DFT results

compound, space group, method, ΔE_mix vs. P-3m1 Mg2Ga2Te2Se3 and P-3m1 Mg2Al2Te2Se3 [meV atom⁻¹]
Mg4AlGa3Te4Se6, Cm, BEEF-vdW, -0.329